When orthorhombic F11 Yb1 Zr2 (Ibam, no. 72) is calculated with DFT-r2SCAN, the n(Yb 5d) per atom summed over filled states is 0.9, the centroid of the occupied Yb 5d PDOS (E_VBM = 0) is -3.51 eV, the n(Yb 4f) per atom summed over filled states is 13, the centroid of the occupied Yb 4f PDOS (E_VBM = 0) is -1.01 eV, the n(Zr 4d) per atom summed over filled states is 1.4 and the centroid of the occupied Zr 4d PDOS (E_VBM = 0) is -4.11 eV. When monoclinic O6 Sb2 Ti1 Zn1 (Pm, no. 6) is calculated with DFT-r2SCAN, the n(Zn 3d) per atom summed over filled states is 9.9, the centroid of the occupied Zn 3d PDOS (E_VBM = 0) is -4.66 eV, the n(Ti 3d) per atom summed over filled states is 2.0, the centroid of the occupied Ti 3d PDOS (E_VBM = 0) is -3.56 eV, the n(Sb 5s) per atom summed over filled states is 1.6 and the centroid of the occupied Sb 5s PDOS (E_VBM = 0) is -5.83 eV. We ran DFT-r2SCAN on cubic La1 Mg1 O6 Sr1 Ta1 (F-43m, no. 216) and found that its n(O 2p) per atom summed over filled states is 5.1 and its centroid of the occupied O 2p PDOS (E_VBM = 0) is -2.03 eV. We ran r2SCAN+rVV10 on monoclinic Bi1 Sb1 Sc4 Te2 (P2/m, no. 10) and found that its n(Sc 3d) per atom summed over filled states is 1.9, its centre of gravity of the occupied Sc 3d states with respect to the Fermi energy is -2.76 eV, its n(Bi 6s) per atom summed over filled states is 1.7, its centre of gravity of the occupied Bi 6s states with respect to the Fermi energy is -11.64 eV, its n(Bi 6p) per atom summed over filled states is 4.0 and its centre of gravity of the occupied Bi 6p states with respect to the Fermi energy is -3.02 eV. When K2TlGa3I6 (C2/m) is calculated with r2SCAN+rVV10, the n(K 3p) per atom summed over filled states is 6.0, the centroid of the occupied K 3p PDOS (E_VBM = 0) is -13.51 eV, the n(Tl 6s) per atom summed over filled states is 2.0, the centroid of the occupied Tl 6s PDOS (E_VBM = 0) is -4.42 eV, the n(Tl 6p) per atom summed over filled states is 1.0 and the n(Ga 4s) per atom summed over filled states is 2.0. When monoclinic C10H16Ga2 (P2_1/c, no. 14) is calculated with r2SCAN+rVV10, the n(Ga 4s) per atom summed over filled states is 0.9, the centroid of the occupied Ga 4s PDOS (E_VBM = 0) is -5.02 eV, the n(Ga 4p) per atom summed over filled states is 1.3, the n(C 2p) per atom summed over filled states is 3.4, the centroid of the occupied C 2p PDOS (E_VBM = 0) is -3.49 eV and the n(H 1s) per atom summed over filled states is 0.8. We ran DFT-r2SCAN on orthorhombic Ir6 Ni1 Rh5 (Immm, no. 71) and found that its n(Ni 3d) per atom summed over filled states is 8.7, its centre of gravity of the occupied Ni 3d states with respect to the Fermi energy is -2.19 eV, its n(Rh 4d) per atom summed over filled states is 8.1, its centre of gravity of the occupied Rh 4d states with respect to the Fermi energy is -3.44 eV, its n(Ir 5d) per atom summed over filled states is 7.8 and its centre of gravity of the occupied Ir 5d states with respect to the Fermi energy is -3.65 eV. We ran DFT-r2SCAN on Zr2Pd3Si4 (Cmce) and found that its n(Zr 4d) per atom summed over filled states is 3.2, its centre of gravity of the occupied Zr 4d states with respect to the Fermi energy is -2.56 eV, its n(Pd 4d) per atom summed over filled states is 9.2, its centre of gravity of the occupied Pd 4d states with respect to the Fermi energy is -4.65 eV, its n(Si 3p) per atom summed over filled states is 2.8 and its centre of gravity of the occupied Si 3p states with respect to the Fermi energy is -4.20 eV. We ran DFT-r2SCAN on hexagonal Ca2 Ir12 Si7 (P-6, no. 174) and found that its n(Ir 5d) per atom summed over filled states is 8.1, its centre of gravity of the occupied Ir 5d states with respect to the Fermi energy is -3.39 eV, its n(Si 3p) per atom summed over filled states is 2.8 and its centre of gravity of the occupied Si 3p states with respect to the Fermi energy is -4.84 eV. When cubic Ir2 N1 Zr4 (Fd-3m, no. 227) is calculated with DFT-r2SCAN, the n(Zr 4d) per atom summed over filled states is 2.9, the centre of gravity of the occupied Zr 4d states with respect to the Fermi energy is -2.76 eV, the n(Ir 5d) per atom summed over filled states is 7.9, the centre of gravity of the occupied Ir 5d states with respect to the Fermi energy is -3.11 eV, the n(N 2p) per atom summed over filled states is 4.1 and the centre of gravity of the occupied N 2p states with respect to the Fermi energy is -4.68 eV. When orthorhombic Cu1 Gd1 Ra1 S3 (Cmcm, no. 63) is calculated with DFT-r2SCAN, the n(Gd 5d) per atom summed over filled states is 1.9, the n(Gd 4f) per atom summed over filled states is 7.1, the centroid of the occupied Gd 4f PDOS (E_VBM = 0) is -4.56 eV, the n(Cu 3d) per atom summed over filled states is 9.7, the centroid of the occupied Cu 3d PDOS (E_VBM = 0) is -1.64 eV and the n(S 3p) per atom summed over filled states is 5.0. When orthorhombic Se1 Te1 U1 (Pnma, no. 62) is calculated with r2SCAN+rVV10, the n(U 6d) per atom summed over filled states is 2.4, the n(U 5f) per atom summed over filled states is 2.9, the centre of gravity of the occupied U 5f states with respect to the Fermi energy is -0.87 eV, the n(Te 5s) per atom summed over filled states is 1.7, the centre of gravity of the occupied Te 5s states with respect to the Fermi energy is -11.02 eV and the n(Te 5p) per atom summed over filled states is 4.2.